First-principles data

| Compound | Space group | Case | Functional | Remark | Calculated band gap [eV] | measured |
|---|---|---|---|---|---|---|
| monoclinic K2CdBrCl3 | Cm | - | hybrid DFT (HSE06) | - | 4.71 | - |
| monoclinic SrAsPN4 | Cc | - | hybrid DFT (HSE06) | - | 4.33 | - |
| monoclinic AlGaSe2 | Cm | constrained to the AlGaTe2 lattice | SG4 | - | 1.01 | - |
| monoclinic AlB3SbAs3 | Pm | - | DFT (LDA) | - | 0.57 | - |
| orthorhombic HgZnS2 | Pna2_1 | - | DD-r²SCANH | - | 1.98 | - |
| trigonal MgAl2Si2 | P-3m1 | - | sX-LDA | - | 0.00 | - |
| rhombohedral VS2 | R3m | under uniaxial strain of -1.2% in the [1-100] direction | HSE06+D3(BJ) | doubtful | 0.37 | - |
| tetragonal SrCoSi6 | P4/mmm | - | hybrid DFT (HSE06) | - | 0.00 | - |
| monoclinic GaNbO4 | C2/m | - | hybrid DFT (HSE06) | - | 5.12 | - |
| cubic CsRbKIrBr6 | F-43m | - | hybrid DFT (HSE06) | - | 3.04 | - |
| tetragonal Ti2HfBi | P4/mmm | - | HSE12s | - | 0.00 | - |
| CaCuO2 | P4/mmm | - | MS-PBEl | - | 0.00 | band gap 1.5 eV |
| cubic Ar | Pm-3n | at a pressure of 1.5 GPa | LDA (VWN) | - | 7.98 | Ar (fcc, Fm-3m) at ambient pressure: band gap 14.2 eV |
| cubic LiBa4B3N6 | Im-3m | - | r²SCAN0 | - | 4.23 | - |
| triclinic Pd3Pt5In4 | P-1 | - | hybrid DFT (HSE06) | - | 0.00 | - |
| rhombohedral SrLa2TiO6 | R-3 | - | GW (G0W0 from PBE) | - | 5.14 | - |